DFT results

When W substituting for Ca in fluorite CaF2 is calculated with DD-RSH-CAM, the closest tungsten–fluorine distance, charge state +1 is 2.08 Å, the tungsten displacement from the lattice site in the +1 charge state is 0.00 Å, the closest tungsten–fluorine distance, charge state 0 is 2.28 Å and the tungsten displacement from the lattice site in the 0 charge state is 0.01 Å.